First-principles data

NiSi [Pnma], As-H pair (As on Si's site and interstitial H), MnP type structure, 96-site supercell, 3.39 Å apart, sharing no host neighbours, H beside 3 Ni and 2 Si / r²SCAN / minimum H-Ni distance: 1.67 angstrom